When RbAgFeF<sub>6</sub> (#74) is calculated with r2SCAN+U, the volume is 16.2 Å³ per atom. When Sc<sub>3</sub>Rh<sub>3</sub>SiS<sub>2</sub> (#189) is calculated with r2SCAN meta-GGA, the bulk modulus is 159 GPa.